First-principles data

Task: estimate the r²SCAN+U result for CrMnYO₆ in P3̄1c.
Answer: per-atom electron population of the occupied Y(4d) states 1.0, barycentre of the filled part of the Y 4d band referenced to the valence band edge E$_v$ -3.57 eV, per-atom electron population of the occupied Mn(3d) states 4.8, barycentre of the filled part of the Mn 3d band referenced to the valence band edge E$_v$ -4.22 eV, per-atom electron population of the occupied Cr(3d) states 3.8 and barycentre of the filled part of the Cr 3d band referenced to the valence band edge E$_v$ -3.96 eV

Task: estimate the r2SCAN meta-GGA result for RuLaAsF in P4/nmm.
Answer: absorption cross section per unit volume of a small sphere in water from 400 to 700 nm 16 μm²/μm³ and absorption cross section per unit volume of a small sphere in water from 700 to 1350 nm 3.4 μm²/μm³